DFT results

tantalum at the Σ9 (114)[1-10] symmetric tilt grain boundary in fcc iridium, one solute per 1.25 nm² of boundary area by DFT-r2SCAN (remark: not checked against measurements; the parted cell's thin grains changed as it relaxed) -> free-surface segregation energy from a substitutional site in bulk Ir (negative if bound) (solute left where the cleavage finds it) 0.11 eV
P at the Ir(111)/N-terminated wurtzite AlN(000-1) coincidence interface, A = 0.77 nm² per solute, coincidence lattice of 4:3 surface meshes, azimuthal rotation 30°, AlN strained by 1% and 1% by DFT-r2SCAN (remark: not checked against measurements; an idealized interface, with no sites tried inside the AlN; the fracture surfaces are metastable) -> free-surface segregation energy from a substitutional site in bulk Ir (negative if bound) (solute on the Ir fracture surface) -4.39 eV